Computed values

Ga3PAs2 (Imm2) / GGA-PBEsol / calculated energy band gap 0.84 eV
Ba₂TiRuO₆ (P4/mmm, #123), -2% biaxial strain in the (001) plane / GGA-PBEsol / a 3.884 Å / c 8.105 Å / ρ_calc 7.058 g/cc / mean NN distance 2.114 Å / smallest first-neighbour distance of ruthenium 1.942 Å / maximum distance from Ru to its first-shell neighbors 2.052 Å
Pt4S4SeTe3 (R3m) / GGA-PBEsol / calculated energy band gap 0.56 eV
B2 MgY / GGA-PBEsol / DOS near E_F (about ±0.2 eV) 1.247 states/eV per atom / mean Fermi velocity ⟨v_F⟩ 2.860 10⁵ m/s